First-principles data

Ac2SnO2 [I4/mmm] by r2SCAN+rVV10 => magnetization M 0.00 μB/atom